DFT results

Task: estimate the EAM (force field) result for Au1 Cu1 Pt2 in R-3m (remark: without LO-TO splitting).
Answer: highest phonon wavenumber at q = 0 (without LO–TO splitting) 230 cm⁻¹